First-principles data

crystal & symmetry & functional & magnetisation with non-collinear order allowed [T] & EFM − E_min (minimum over collinear and non-collinear orders) [meV per magnetic atom] \\
\hline
Al2FeMn5 & P-4m2, No. 115 & r2SCAN+rVV10 & 0.43 & 150 \\